Calculated properties

Task: estimate the r2SCAN+rVV10 result for amorphous In80Zr12Hf8 oxide (remark: a learned potential made the glass; this method failed its lab check; its conductivities tend to be low).
Answer: thermal conductivity at 300 K from Allen-Feldman theory 0.836 W/(m K) and thermal diffusivity (300 K) 0.336 mm²/s

Task: estimate the r2SCAN+rVV10 result for amorphous silicon-carbon (84 at.% Si and 16 at.% C, ρ = 2.512 g/cm³) (remark: a learned potential made the glass; this method failed its lab check; its conductivities tend to be low).
Answer: thermal conductivity at 300 K from Allen-Feldman theory 0.766 W/(m K) and thermal diffusivity (300 K) 0.418 mm²/s

Q: What does r2SCAN+rVV10 give for amorphous silicon lanthanum aluminum oxynitride (Si0.58La0.25Al0.17O0.804N0.658) (remark: a learned potential made the glass; this method failed its lab check; its conductivities tend to be low)?
A: The thermal conductivity at 300 K from Allen-Feldman theory is 0.815 W/(m K) and the thermal diffusivity (300 K) is 0.403 mm²/s.

Task: estimate the r2SCAN+rVV10 result for amorphous Nb35Ta7Te58 oxide (remark: a learned potential made the glass; this method failed its lab check; its conductivities tend to be low).
Answer: thermal conductivity at 300 K from Allen-Feldman theory 0.610 W/(m K) and thermal diffusivity (300 K) 0.287 mm²/s

Task: estimate the r2SCAN+rVV10 result for amorphous Si0.68Ca0.26Mg0.06Ox (remark: a learned potential made the glass; this method failed its lab check; its conductivities tend to be low).
Answer: thermal conductivity at 300 K from Allen-Feldman theory 0.863 W/(m K) and thermal diffusivity (300 K) 0.455 mm²/s

Task: estimate the r2SCAN+rVV10 result for amorphous In–Se–S (15 at.% In, 66 at.% Se and 19 at.% S) (remark: a learned potential made the glass; this method failed its lab check; its conductivities tend to be low).
Answer: thermal conductivity at 300 K from Allen-Feldman theory 0.146 W/(m K) and thermal diffusivity (300 K) 0.107 mm²/s

Task: estimate the r2SCAN+rVV10 result for amorphous Ta0.72Ga0.17Hf0.11Ox (remark: a learned potential made the glass; this method failed its lab check; its conductivities tend to be low).
Answer: thermal conductivity at 300 K from Allen-Feldman theory 0.690 W/(m K) and thermal diffusivity (300 K) 0.308 mm²/s

Q: What does r2SCAN+rVV10 give for amorphous Si48C24B17N11 at 2.307 g/cm³ (remark: a learned potential made the glass; this method failed its lab check; its conductivities tend to be low)?
A: The thermal conductivity at 300 K from Allen-Feldman theory is 0.855 W/(m K) and the thermal diffusivity (300 K) is 0.471 mm²/s.

Q: What does r2SCAN+rVV10 give for amorphous BNH (atomic ratio B:N:H = 37:32:31, ρ = 2.405 g/cm³) (remark: a learned potential made the glass; the glass is under strong stress; this method failed its lab check; its conductivities tend to be low)?
A: The thermal conductivity at 300 K from Allen-Feldman theory is 1.51 W/(m K) and the thermal diffusivity (300 K) is 0.659 mm²/s.

Task: estimate the r2SCAN+rVV10 result for amorphous Sn0.36In0.28Zn0.18Zr0.18Ox (remark: a learned potential made the glass; this method failed its lab check; its conductivities tend to be low).
Answer: thermal conductivity at 300 K from Allen-Feldman theory 0.853 W/(m K) and thermal diffusivity (300 K) 0.339 mm²/s

Task: estimate the r2SCAN+rVV10 result for amorphous Y0.43Zr0.43Hf0.14Ox (remark: a learned potential made the glass; this method failed its lab check; its conductivities tend to be low).
Answer: thermal conductivity at 300 K from Allen-Feldman theory 0.954 W/(m K) and thermal diffusivity (300 K) 0.386 mm²/s

Q: What does r2SCAN+rVV10 give for amorphous Si0.48Y0.36Al0.16Ox (remark: a learned potential made the glass; this method failed its lab check; its conductivities tend to be low)?
A: The thermal conductivity at 300 K from Allen-Feldman theory is 0.800 W/(m K) and the thermal diffusivity (300 K) is 0.378 mm²/s.

Q: What does r2SCAN+rVV10 give for amorphous Si71Mg29 oxide (remark: a learned potential made the glass; this method failed its lab check; its conductivities tend to be low)?
A: The thermal conductivity at 300 K from Allen-Feldman theory is 0.990 W/(m K) and the thermal diffusivity (300 K) is 0.506 mm²/s.

Q: What does r2SCAN+rVV10 give for amorphous aluminum silicon oxynitride (Al0.55Si0.45O1.07N0.437) (remark: a learned potential made the glass; this method failed its lab check; its conductivities tend to be low)?
A: The thermal conductivity at 300 K from Allen-Feldman theory is 1.27 W/(m K) and the thermal diffusivity (300 K) is 0.582 mm²/s.

Q: What does r2SCAN+rVV10 give for amorphous Si0.53Mg0.47Ox (remark: a learned potential made the glass; this method failed its lab check; its conductivities tend to be low)?
A: The thermal conductivity at 300 K from Allen-Feldman theory is 1.07 W/(m K) and the thermal diffusivity (300 K) is 0.494 mm²/s.

Q: What does r2SCAN+rVV10 give for amorphous Si5NH4 (ρ = 1.798 g/cm³) (remark: a learned potential made the glass; the alloy has partly unmixed; this method failed its lab check; its conductivities tend to be low)?
A: The thermal conductivity at 300 K from Allen-Feldman theory is 0.414 W/(m K) and the thermal diffusivity (300 K) is 0.252 mm²/s.

Task: estimate the r2SCAN+rVV10 result for amorphous Zn0.69W0.19Ge0.12Ox (remark: a learned potential made the glass; this method failed its lab check; its conductivities tend to be low).
Answer: thermal conductivity at 300 K from Allen-Feldman theory 0.617 W/(m K) and thermal diffusivity (300 K) 0.250 mm²/s

Q: What does r2SCAN+rVV10 give for amorphous Ge–Te (38 at.% Ge and 62 at.% Te) (remark: a learned potential made the glass; this method failed its lab check; its conductivities tend to be low)?
A: The thermal conductivity at 300 K from Allen-Feldman theory is 0.144 W/(m K) and the thermal diffusivity (300 K) is 0.117 mm²/s.

Task: estimate the r2SCAN+rVV10 result for amorphous Sb–Te (48 at.% Sb and 52 at.% Te) (remark: a learned potential made the glass; this method failed its lab check; its conductivities tend to be low).
Answer: thermal conductivity at 300 K from Allen-Feldman theory 0.163 W/(m K) and thermal diffusivity (300 K) 0.142 mm²/s

Q: What does r2SCAN+rVV10 give for amorphous silicon barium oxynitride (Si0.69Ba0.31O0.676N0.676) (remark: a learned potential made the glass; this method failed its lab check; its conductivities tend to be low)?
A: The thermal conductivity at 300 K from Allen-Feldman theory is 0.623 W/(m K) and the thermal diffusivity (300 K) is 0.350 mm²/s.

Q: What does r2SCAN+rVV10 give for amorphous ZrYOx (Zr:Y = 77:23) (remark: a learned potential made the glass; this method failed its lab check; its conductivities tend to be low)?
A: The thermal conductivity at 300 K from Allen-Feldman theory is 0.988 W/(m K) and the thermal diffusivity (300 K) is 0.403 mm²/s.

Q: What does r2SCAN+rVV10 give for amorphous HfSiGeOx (Hf:Si:Ge = 75:13:12) (remark: a learned potential made the glass; this method failed its lab check; its conductivities tend to be low)?
A: The thermal conductivity at 300 K from Allen-Feldman theory is 0.706 W/(m K) and the thermal diffusivity (300 K) is 0.297 mm²/s.

Task: estimate the r2SCAN+rVV10 result for amorphous Si69Mg31 oxynitride with 25% N (remark: a learned potential made the glass; this method failed its lab check; its conductivities tend to be low).
Answer: thermal conductivity at 300 K from Allen-Feldman theory 1.13 W/(m K) and thermal diffusivity (300 K) 0.531 mm²/s

Task: estimate the r2SCAN+rVV10 result for amorphous As13Se56S31 (remark: a learned potential made the glass; this method failed its lab check; its conductivities tend to be low).
Answer: thermal conductivity at 300 K from Allen-Feldman theory 0.133 W/(m K) and thermal diffusivity (300 K) 0.101 mm²/s